Computed values

Formula  Space group  System  Functional  Remark  Result  expt.
zinc-blende BeSe  -  +3% shear, axes [001] and [110]  r2SCAN meta-GGA  -  calculated direct band gap 4.793 eV  unstrained BeSe (zincblende, F-43m): smallest direct gap 5.5 eV (direct gap at zone centre)
Ti$_4$IrAg  P4/mmm, #123  at 4 GPa  HSE06 hybrid DFT  without LO-TO splitting  ω$_{max}$(Γ) 378 cm⁻¹  -
LuIrF$_6$  R$\bar{3}$, #148  -  DFT (PBEsol)  -  incompressibility 10 GPa  -
Al$_3$GaN$_3$P  Cm, #8  -  r2SCAN meta-GGA  -  average distance d$_{avg}$ from Ga to the 4 nearest atoms 2.044 Å; average distance d$_{avg}$ from Al to the 4 nearest atoms 2.029 Å  -
Ni$_9$In$_2$Sb  P$\bar{3}$m1, #164  -  HSE06 hybrid DFT  doubtful: the cell isn't fully relaxed  magnetic moment 0.42 Bohr magnetons per atom  -
Hf$_2$S  P$\bar{3}$m1, #164  -  r2SCAN meta-GGA  -  ΔE$_f$ -1.15 eV/atom  -
CuAl  P6/mmm, #191  -  HSE06 hybrid DFT  -  ΔE$_f$ -0.14 eV/atom  CuAl (η2, C2/m): formation enthalpy -39.9 kJ/mol, or -0.207 eV/atom
MgLaNi$_2$Ge$_2$  P$\bar{3}$m1, #164  lattice parameters set to MgLaNi$_2$Si$_2$ values  HSE06 hybrid DFT  -  N(E) within ~0.2 eV of E$_F$ 0.467 states/eV per atom  -
MgAgAs-type TiPtGe  -  -  evGW0@r2SCAN  -  calculated direct band gap 2.320 eV  -
LaPdGa$_2$Si  Imm2, #44  -  PET-OMat-S (machine-learned potential)  -  cell volume per atom 19.3 Å³/atom  -
Cd$_2$SiS$_4$  I$\bar{4}$2m, #121  [100] axis strained uniaxially by +1%  r2SCAN meta-GGA  without LO-TO splitting  ω$_{max}$(Γ) 529 cm⁻¹  -
Ga$_2$TeSe  P4mm, #99  -  optB88-vdW  -  N(E) within ~0.2 eV of E$_F$ 0.388 states/eV per atom; average band velocity magnitude at E$_F$ 8.667 10⁵ m/s; isotropic shear modulus μ (Hill approximation) 16.69 GPa; modulus of elasticity (Hill average) 43.86 GPa; C11 96.01 GPa; C12 30.29 GPa  -
Cd$_2$Be$_2$SSe$_3$  Amm2, #38  -  DFT-LDA  -  electron effective mass 0.15 m0  -
GaAlB$_2$As$_4$  Cm, #8  lattice parameters set to GaAlB$_2$P$_4$ values  HSE06 hybrid DFT  -  calculated direct band gap 1.377 eV  -
Ag2CuIn  Pmmm  -  HISS  -  cell volume per atom 17.2 Å³/atom  -
Al$_2$CS  P$\bar{4}$m2, #115  -  DFT (PBEsol)  without LO-TO splitting  ω$_{max}$(Γ) 713 cm⁻¹  -
CuAu-type CuGaTe$_2$  -  -  HSE06 hybrid DFT  -  calculated density 5.842 g/cc; average nearest-neighbor distance 2.600 Å; a 4.260 Å; c-axis length 6.084 Å; mean bond length between the Te site and its 4 nearest neighbours 2.618 Å  CuGaTe2 (chalcopyrite, I-42d): density 5.99 g/cm³
Ca2CdSe3  Immm  -  DFT (PBEsol)  doubtful  hole eff. mass (directional harmonic avg.) 0.410 m0  -
ScZr$_3$N$_4$  Pm$\bar{3}$m, #221  -  HSE06 hybrid DFT  -  N(E) within ~0.2 eV of E$_F$ 0.209 states/eV per atom  -
Nb$_4$Pd  C2/m, #12  -  DFT (PBEsol)  -  cell volume per atom 16.8 Å³/atom  -
LaAuSb$_2$  P4/nmm, #129  lattice parameters set to LaCoSb$_2$ values  AM05  -  N(E) within ~0.2 eV of E$_F$ 0.347 states/eV per atom  -
MgLaCuZn  F$\bar{4}$3m, #216  -  r2SCAN meta-GGA  -  ΔE$_f$ -0.23 eV/atom  -
RuPdZnGa  Pmmm, #47  -  BEEF-vdW  -  ΔE$_f$ -0.40 eV/atom  -
MoGeO2  C2/m  -2% biaxial strain in the (010) plane  DFT (PBEsol)  -  N(E) within ~0.2 eV of E$_F$ 0.339 states/eV per atom; average band velocity magnitude at E$_F$ 6.190 10⁵ m/s; average in-plane stress (tensile positive) -7.060 GPa  -
Sc3ZnAlIn  I4/mmm  -  r2SCAN meta-GGA  -  N(E) within ~0.4 eV of E$_F$ 0.569 states/eV per atom; maximum phonon frequency at Γ (simulation cell) 291.2 cm⁻¹; Sc$_3$ZnAl$_2$–Sc$_3$ZnIn$_2$ mixing energy (P4/mmm endmembers as reference) 14.00 meV/atom  -
PbSnSSe  R3m, #160  [1$\bar{1}$00] axis strained uniaxially by +1.6%  vdW-DF2  -  cell volume per atom 30.7 Å³/atom  -
AlGa$_3$S$_4$Te$_2$  Cm, #8  -  DFT (PBEsol)  doubtful  electron effective mass 0.36 m0  -
In$_3$YSb$_2$Te$_6$  Cm, #8  -  HSE06 hybrid DFT  -  cell volume per atom 34.4 Å³/atom  -
Nb$_3$Co$_2$Cu  P$\bar{3}$m1, #164  -  AM05  -  cell volume per atom 14.1 Å³/atom  -
TaPd$_4$  I4/m, #87  -  MACE-MPA-0 (machine-learned potential)  -  cell volume per atom 15.6 Å³/atom  -
Pt$_2$Ge  P$\bar{6}$2m, #189  lattice parameters set to Ni$_2$Ge values  r2SCAN meta-GGA  -  N(E) within ~0.2 eV of E$_F$ 0.161 states/eV per atom  -
K$_2$TeI$_6$  Fm$\bar{3}$m, #225  -  DFT (PBEsol)  -  electron effective mass 0.22 m0  -